Simulation summary

PBEsol predicts that LaCeO3 (P3m1) has a maximum atom-resolved spin moment of 0.840 μ_B.
PBEsol predicts that TiNbCN (R3m) has an atomic volume of 10 A^3/atom.
MACE-MPA-0 (machine-learned potential) gives Ba2CoMoO6 (P4/mmm) a bulk modulus B0 of 96 GPa.
PBE predicts that ordered In0.5Ga0.5N (Pmn21) (-2% biaxial strain in the (001) plane) has an effective mass of electrons of 0.06 m0.
PBE predicts that ZnCdCu2F8 (I422) has a unit-cell edge length a of 5.314 Å, a c-axis length of 10.22 Å, a density of 5.258 g/cc and a mean nearest-neighbor separation of 1.986 Å.
PBEsol gives ordered InP0.2As0.8 (R3m) an enthalpy of formation of -0.2 eV per atom.
PBE gives PdAgAl4 (P4/mmm) an atomic volume of 19 A^3/atom.
PET-OMat-S (machine-learned potential) gives Ag2In (P63/mmc) an enthalpy of formation of 0.0 eV per atom.
PBEsol predicts that Mg3ZnSi2O8 (R-3m) has a hole conductivity effective mass (directional harmonic mean) of 1.387 m0.
RPBE predicts that PdAu2Sn (Fm-3m) has a mean density of states in a window of roughly ±0.2 eV centred on EF of 0.537 states/eV per atom and a ⟨vF⟩ of 6.210 10⁵ m/s.
MACE-MPA-0 (machine-learned potential) predicts that Ti2SiO6 (C2) (-2% uniaxial strain along [001]) has an atomic volume of 17 A^3/atom.
RPBE predicts that MgPbSe2 (R3m) has a hole conductivity effective mass (directional harmonic mean) of 0.728 m0.
PET-MAD-S 1.6 (machine-learned potential) predicts that InS (Fm-3m) (on the lattice of InSe) has a bulk modulus B0 of 42 GPa.
LDA gives zirconium silicon telluride (P4/nmm) (remark: doubtful: it relaxed to a cell whose proportions differ from the given one's by over 8%; without LO-TO splitting) a highest optical phonon frequency at Γ of 336 cm^-1.
PBEsol predicts that Ti6CN5 (P2/m) (+1.5% uniaxial strain along [010]) has a strain energy Es of 2.905 meV per atom and an applied uniaxial stress (σ > 0 for tension) of 6.855 GPa.
AM05 predicts that LaGaGe (I41md) has an atomic volume of 23 A^3/atom.